Computed values

Formula & Symmetry & Functional & Remark & Highest optical phonon frequency at Γ [cm^-1] \\
\hline
NbTaLi$_{2}$O$_{6}$ & No. 25 & MACE-MPA-0 (machine-learned potential) & without LO-TO splitting & 842 \\